Computed values

Q: What does r2SCAN+rVV10 give for one Na atom on a free-standing pristine ZrS2 monolayer with the octahedral 1T structure (remark: not checked against measurements; may not be converged)?
A: The through-sheet diffusion barrier from where the atom lands is 4.80 eV.

Task: estimate the PBE0-D3(BJ)//ωB97X-D3(BJ) result for the reactant complex of the gas-phase reaction CH3CH2OH + Si(O)(OSiH3)2 → Si(OH)(OSiH3)2(OCH2CH3) (singlet; second reactant: a molecular model of a silanone, which is an Si=O; surface modeled: silica) (remark: not checked against measurements).
Answer: enthalpy minus the summed enthalpies of the isolated reactants, all at 298 K -113.9 kJ/mol

Task: estimate the HSE06 (partly with r2SCAN force constants) + T-matrix and Boltzmann transport result for Fe on Ga's site in ZnInGaO4 in R3m (ordered model, charge +1, 4 unpaired electrons, no free-carrier scattering, 1e20 defects/cm³, averaged over directions) (remark: the same calculation in r2SCAN missed its lab check on dopants that give free carriers; the defect's scattering is probably a little low; leaves out scattering by the defect's spin or reorientation; the change in the bonds probably reaches beyond the atoms calculated; the real, disordered material conducts heat much less well).
Answer: phonon thermal conductivity at 200 K 42.1 W/mK, phonon thermal conductivity at 400 K 17.2 W/mK and phonon thermal conductivity at 600 K 10.8 W/mK

Q: What does scalar-relativistic CCSD(T) give for an isolated Sc⁰–Kr⁰ atom pair (lowest-lying state found, measured from the free-atom dissociation limit) (remark: not checked against measurements)?
A: The interaction energy at a separation of 0.9 Å is 205.3 eV, the interaction energy at a separation of 1 Å is 136.0 eV, the interaction energy at a separation of 1.1 Å is 93.12 eV, the interaction energy at a separation of 1.2 Å is 65.05 eV, the interaction energy at a separation of 1.3 Å is 45.32 eV and the interaction energy at a separation of 1.4 Å is 31.91 eV.

Q: What does HSE06 give for N on O's site in amorphous In-Ga-Zn oxide (In:Ga:Zn = 4:2:3) (at an O site originally bonded to In at 2.05 Å, In at 2.10 Å, In at 2.11 Å, Fermi level at the conduction band minimum, against ½N2 and ½O2) (remark: a learned potential made the glass; not checked against measurements, and a related check on crystals missed; a single hole may be bound too weakly; one site in one model)?
A: The ΔEf (charge 0) is 4.48 eV.

Task: estimate the r2SCAN molecular dynamics result for one impact of a neutral 14.3 eV Xe atom on bare Pt(111) (incident at 45° from the normal, on a line that passes 0.44 Å from Pt at the top and 1.89 Å from Pt at the top, slab at 0 K) (remark: one trajectory, not a mean).
Answer: final kinetic energy of the remaining atoms after 312 fs 2.28 eV, potential energy change at the end of the simulation (312 fs) 2.66 eV and cumulative energy removed by heat-bath damping at the end of the run (t = 312 fs) 3.98 eV

Task: estimate the HSE06 ΔSCF on r2SCAN geometries result for an In atom (neighbours O at 2.11, 2.15, 2.17, 2.21 and 2.27 Å; nearest metal Ga at 3.29 Å; 2.17 Å from the defect) at an O vacancy (charge +2; the missing O was bonded to 3 In and 1 Ga; nearest metals In at 2.2 Å, Ga at 2.2 Å, In at 2.4 Å, In at 2.7 Å and Zn at 3.0 Å) in amorphous oxide with a metal composition of In:Ga:Zn = 4:1:1 (remark: not checked against measurements; a learned potential made the glass; includes a lasting rearrangement of the glass; without the cell's charged background, about 0.2 eV higher per unit of positive charge).
Answer: XPS chemical shift ΔEb of the In 3d level relative to its mean in the defect-free film 0.76 eV

Q: What does LAK on r2SCAN geometries give for an In atom (bonded to 6 O; 2.77 Å from the defect) at interstitial H (charge -1; as a hydroxyl; nearest metals In at 2.3 Å, In at 2.4 Å, In at 2.4 Å, In at 2.8 Å and In at 2.9 Å) in amorphous oxide with a metal composition of In:Ga:Zn = 3:1:2 (remark: such values missed their lab check, which had only other elements; a learned potential made the glass; it may ionize in a larger cell; metals trap two of the electrons, and in HSE06 such forms are almost never as stable as charge +1)?
A: The ¹¹⁵In NMR quadrupolar coupling parameter C_Q is -166 MHz.

Task: estimate the r2SCAN+rVV10 result for a free-standing (0001) film of 10 cation layers cut from wurtzite (P63mc) AlN (2×2 cell, with 1 × (N³⁻ added on the positive face and N³⁻ taken off on the negative face) per 33 Å² cell) (remark: not checked against measurements; unsure, as the film's gap is nearly or fully closed in r2SCAN+rVV10).
Answer: surface energy per unit area (mean of both faces) 3.6 J/m^2, ΔE vs. bulk WZ (P63mc) 374.6 meV per cation, energy change relative to the bare film per pair of surface charges added (negative = favorable) -2.277 eV and ΔE_vac (P+ surface minus P− surface) -0.28 eV

Q: What does DD-PBE0 on r2SCAN+rVV10 geometries give for Ruddlesden-Popper Ba2ZrO4 ((001) film at 0% biaxial strain, space group I4/mmm) (remark: not checked against measurements; functionals give different space groups)?
A: The calculated bandgap is 5.1 eV.

Q: What does CCSD(T)//ωB97X-D3(BJ) give for the C2H + F channel of gas-phase C2HF dissociation (parent molecule: fluoroacetylene) (remark: not checked against measurements)?
A: The bond dissociation energy at 0 K is 5.53 eV.

Task: estimate the LAK + Landauer transport result for the Σ13 (510)[001] symmetric tilt grain boundary in bcc W (remark: the same calculation in r2SCAN missed its lab check).
Answer: specific resistance 0.863 fΩ m², average reflection probability R 40.1 % and G/A (Landauer) 0.4649 ×10¹⁵ S/m²